HfS₂I₂ [C2/m] | r²SCAN+rVV10, averaged at 300 K | average effective mass of holes 2.84 m_e
Na₃O(N₃) [R-3m] | vdW-DF-cx | volume 14.6 Å³/atom
Bi₂GeTe₄ [R3m] | r²SCAN+rVV10 | computed direct band gap 0.52 eV [experiment: Bi2GeTe4 (trigonal, R-3m): band gap = 0.19 eV]
TeBr2Cl2 [C2/c] | r²SCAN+rVV10 | computed E_P at the smallest direct gap 0.08 eV